DFT results

## CsGeCl3 (R3m, No. 160)
PBEsol results
C33: 23.45 GPa
C44: 14.07 GPa
Poisson's ratio (Voigt–Reuss–Hill average): 0.179
aggregate compressional wave velocity V_P: 2.865 km s⁻¹
v_t (polycrystal): 1.791 km s⁻¹
Debye temperature (elastic): 191.3 K

## Pb2AlNbO6 (P4/mmm, No. 123), under biaxial strain of +3.6% in the (110) plane
PBE0@PBE results
calculated smallest valence-to-conduction band gap at the same k-point: 3.271 eV